{"compound": "an O vacancy with added 2 H near the interface of amorphous SiO2 on amorphous InGaZnO4", "system": "1.3 Å into the amorphous InGaZnO4 from interface 1", "method": "HISS", "remark": "one site in one model; shallow levels aren't counted; the passivant doesn't stay bonded at the defect; includes a wider rearrangement of the stack", "stable defect charge at E_F − E_V = 0, with E_V that of a-InGaZnO4 [e]": 4, "q(E_F = E_CBM), a-InGaZnO4 [e]": 2}